Calculated properties

With r2SCAN-D4/SMD//B3LYP-D4 with no outer waters, we obtain for the aqueous conversion of [Cd(H2O)7]²⁺ (capped trigonal prismatic, singlet) to [Cd(H2O)6]²⁺ (octahedral, singlet) (balanced with H2O(l)) (remark: not checked against measurements) a change in standard Gibbs free energy at 25 °C of -1.4 kJ mol⁻¹. Calculations on a free-standing (110) film of 8 cation layers cut from tetragonal (P42/nmc) Hf0.5Zr0.5O2 (indexed on a 3.6 × 3.6 × 5.2 Å cell, Hf and Zr in alternate planes, in-plane lattice relaxed, with areas as cut, bare) with r2SCAN+rVV10 (remark: this method missed its lab check) yield an interlayer relaxation between cation layers 1 and 2 relative to the bulk (numbered from the surface, averaged over both faces) of 4.2 %, an interlayer relaxation between cation layers 2 and 3 relative to the bulk (numbered from the surface, averaged over both faces) of 1.9 %, an interlayer relaxation between cation layers 3 and 4 relative to the bulk (numbered from the surface, averaged over both faces) of 1.1 % and an interlayer relaxation between cation layers 4 and 5 relative to the bulk (numbered from the surface, averaged over both faces) of 0.9 %. With DFT-PBEsol, we obtain for rock salt ZnO with Na on 25% of the cation sites and Ga on 25% of the cation sites (stress-free, one quasi-random Zn24Na12Ga12O48 cell) (remark: not checked against measurements) a lattice constant a of 4.314 angstrom. Calculations on the reaction O-H* + Hf(NMe2)4 → O-Hf(NMe2)3* + HNMe2 (Hf(NMe2)4 = tetrakis(dimethylamido)hafnium) at a full inhibitor layer of pivalic acid (bound by tBuCOOH + OH* → C5H9O2* + H2O; 2.8 per nm²) on a-SiO<sub>2</sub> (4.1 OH/nm²) (supercell area 1.45 nm², p<sub>gas</sub> = 10 Pa) with transition-state theory on HSE06-D3(BJ)//r2SCAN+rVV10 (remark: not checked against measurements; an unconfirmed saddle; one patch of a glass that a learned potential made; the slab has a lower form; with estimated vibrations) yield a log10 of the net rate per site in s⁻¹ at 150 °C, ignoring competing reactions of -7.2, a log10 of the net rate per site in s⁻¹ at 250 °C, ignoring competing reactions of -7.3 and a log10 of the net rate per site in s⁻¹ at 350 °C, ignoring competing reactions of -7.3. Calculations on an O atom (bonded to 3 Ga; 3.21 Å from the defect) at interstitial H (charge -1; as a hydroxyl; nearest metals Ga at 2.6 Å, Ga at 2.6 Å, Ga at 2.8 Å, Ga at 2.8 Å and Ga at 2.9 Å) in amorphous Ga2O3 with DFT-r2SCAN (remark: such values missed their lab check; a learned potential made the glass; metals trap two of the electrons, and in HSE06 such forms are almost never as stable as charge +1) yield a ¹⁷O quadrupole coupling C_Q (eQV_zz/h) of 6.73 MHz and an EFG tensor asymmetry of 0.54. Calculations on Cl trapped at a vacancy of Si in TiSi2 [Fddd] (Cl next to 5 Ti and 9 Si, including the vacancy's formation, Cl taken from Cl2 gas, removed Si referred to the pure element) with RPBE on rescaled r2SCAN geometries (remark: not checked against measurements) yield a heat of solution without zero-point correction of 1.53 eV and an energy of dissolution (r2SCAN ZPVE included) of 1.55 eV. With HSE06 on r2SCAN+rVV10 geometries, we obtain for Ce-doped polar orthorhombic HfO<sub>2</sub> (Pca2₁) with Ce on 37.5% of cation sites (zero stress, single Hf<sub>20</sub>Ce<sub>12</sub>O<sub>64</sub> SQS, homogeneous polarization switching via the tetragonal phase) (remark: the polar phase is strongly distorted) a calculated bandgap (at the transition state) of 3.74 eV. Calculations on Co at the Ru(0001)/β-Si<sub>3</sub>N<sub>4</sub>(0001) coincidence interface (solute replacing Ru, d = 1.2 Å from the interface plane, solute density 1/1.58 nm⁻², coincidence cell 25:3, twist 30°, ε(Si<sub>3</sub>N<sub>4</sub>) = 2.6%, 2.6%) with DFT-r2SCAN (remark: not checked against measurements; an idealized interface, with no sites tried inside the Si3N4) yield a dopant or impurity segregation energy, bulk Ru substitutional site as zero (negative if trapped) of -0.68 eV. Calculations on the band of the antisymmetric Si-H stretch of SiH3 bonded to Si (4 modes per cell) at the reacting site after the step Si2H6(g) → SiH3* + SiH3* (at the two atoms of one dimer (bare Si and bare Si)) on otherwise H-covered Si(001)-2×1 (2.4 nm² cell) with rev-vdW-DF2 (remark: the product may have lower forms) yield an intensity-weighted harmonic frequency ΣI_iω_i/ΣI_i of 2143 1/cm. With transition-state theory on optB88-vdW//r2SCAN+rVV10, we obtain for the reaction MoO2Cl2 → MoO2Cl* + Cl* at a full inhibitor layer of trimethoxy(propyl)silane (bound by Si(nPr)(OMe)3 + H* → SiC5H13O2* + CH4O; 2.5 per nm²) on amorphous HfO2 with 6.7 OH per nm² (1.19 nm² cell, gas at 10 Pa) (remark: not checked against measurements; from a constrained structure, not a true saddle; in the adsorbed product the ligand only bridges to the surface; one patch of a glass that a learned potential made; the top may be a constrained point on the way into the layer; with estimated vibrations) a lg(k<sub>rev</sub>/s⁻¹), T = 400 °C of 5.6. Calculations on a 3-layer stack of H-MoTe2 in AbA BcB AbA stacking (registry given bottom first, anions in caps) with rev-vdW-DF2 (remark: not checked against measurements) yield a vdW gap d<sub>vdW</sub> between layers 1 and 2 from the bottom (atomic plane to atomic plane) of 3.439 angstrom and a vdW gap d<sub>vdW</sub> between layers 2 and 3 from the bottom (atomic plane to atomic plane) of 3.439 angstrom. With rev-vdW-DF2//r2SCAN+rVV10, we obtain for the reaction Ru(tmm)(CO)3 → Ru(tmm)(CO)2* + CO* (Ru(tmm)(CO)3 = tricarbonyl(trimethylenemethane)ruthenium) at a full inhibitor layer of 1-hexyne (bound by BuCCH → C6H9* + ½ H2; 6.1 per nm²) on bare Cu(111) (1.48 nm² cell) (remark: not checked against measurements; a surface atom is drawn up, over an unknown barrier; from a constrained structure, not a true saddle; its electronic state is in doubt) an E<sub>TS</sub> − E(separated reactants) of 3.17 eV, an E<sub>a</sub> from the adsorbed state of 3.40 eV and an inhibitor-induced shift in transition-state energy (inhibited minus uninhibited surface, each at its best site) of 3.23 eV. With PBEsol on rescaled r2SCAN geometries, we obtain for a free-standing (001) nanofilm (thickness 0.59 nm) of NbAs [I4<sub>1</sub>md, #109] (4 atomic planes, different top and bottom terminations (top: Nb), ordered array of 8.3 F adatoms per nm² on the upper surface) (remark: functionals differ widely on its moments) a max. site magnetic moment of 0.00 Bohr magnetons. With transition-state theory on HSE06-D3(BJ)//r2SCAN+rVV10, we obtain for the reaction SiH3CH3(g) + H* → SiH2CH3* + H2(g) (exchange with a surface group; the two bonds swap partners) at a surface Ge atom next to Si on H-covered Si(001)-2×1 (2.36 nm² cell) (remark: not checked against measurements) a common logarithm of the reaction rate in s⁻¹ per open site under 1 Torr of reactant gas at 400 °C of -9.9, a common logarithm of the reaction rate in s⁻¹ per open site under 1 Torr of reactant gas at 600 °C of -6.8, a common logarithm of the reaction rate in s⁻¹ per open site under 1 Torr of reactant gas at 800 °C of -4.8, a common logarithm of the reaction rate in s⁻¹ per open site under 1 Torr of reactant gas at 1000 °C of -3.4, a log10 of the rate constant (s⁻¹) for reaction from the adsorbed state at 400 °C of -2.2 and a log10 of the rate constant (s⁻¹) for reaction from the adsorbed state at 600 °C of 1.4. Calculations on a substitutional Ru impurity at the Ga site (Ru<sub>Ga</sub>) in CuAu-type In<sub>0.5</sub>Ga<sub>0.5</sub>As (ordered alloy, ground-state structure in each charge state) with DFT-r2SCAN (remark: one charge would lose its carrier to a band; not checked against measurements) yield a transition level ε(0/+) measured from the VBM of 0.45 eV, a shift per unit pressure of the (+1/0) defect level measured from the valence band edge, E<sub>T</sub> − E<sub>V</sub> of -7 meV/GPa and a pressure coefficient of the depth of the (+1/0) charge transition level below the conduction band edge of 103 meV/GPa. Calculations on an O atom (bonded to 1 In, 2 Ga and 1 Zn at 1.96 to 2.19 Å) in amorphous indium gallium zinc oxide with an atomic ratio of In:Ga:Zn = 1:3:2 (undefected host, quenched structure no. 5) with DFT-r2SCAN (remark: such values missed their lab check; a learned potential made the glass) yield a ¹⁷O quadrupole coupling C_Q (eQV_zz/h) of -1.51 MHz and an EFG tensor asymmetry of 0.40.